When Cs4OF2 (Pbam) is calculated with r²SCAN+rVV10, the theoretical least direct gap is 2.43 eV. We ran HSE06 on IrLiNaCl6 (P-31c) and found that its theoretical least direct gap is 1.19 eV. When Fr3CaMn2F9 (P-3m1) is calculated with HSE06, the theoretical least direct gap is 5.95 eV and the theoretical band gap with spin-orbit coupling is 5.95 eV. When RuNiCsCl6 (P312) is calculated with HSE06, the theoretical least direct gap is 2.12 eV. We ran r²SCAN+rVV10 on TiCe2K3Se6 (C2/m) and found that its theoretical least direct gap is 0.28 eV. We ran HSE06 on Bi2YO4Br (P4/mmm) and found that its theoretical least direct gap is 2.86 eV, its theoretical band gap with spin-orbit coupling is 2.06 eV and its theoretical least direct gap with spin-orbit coupling is 2.65 eV. We ran r²SCAN+rVV10 on C13H16N2O4 (P-1) and found that its theoretical least direct gap is 1.98 eV. We ran HSE06 on AuCuRb4P2 (C2/m) and found that its theoretical least direct gap is 1.65 eV, its theoretical band gap with spin-orbit coupling is 1.61 eV and its theoretical least direct gap with spin-orbit coupling is 1.61 eV. We ran HSE06 on ordered Hg0.25Cd0.75Cl2 (R-3m) and found that its theoretical least direct gap is 3.78 eV, its theoretical band gap with spin-orbit coupling is 3.73 eV and its theoretical least direct gap with spin-orbit coupling is 3.73 eV. When Tm2BaSe4 (Pnma) is calculated with HSE06 (remark: 4f levels left out), the theoretical least direct gap is 2.10 eV. We ran HSE06 on CoTa3(PO4)6 (P1) and found that its theoretical least direct gap is 3.34 eV and its theoretical band gap with spin-orbit coupling is 3.32 eV. When Y2Sr3O6 (I4/mmm) is calculated with r2SCAN, the theoretical least direct gap is 3.46 eV.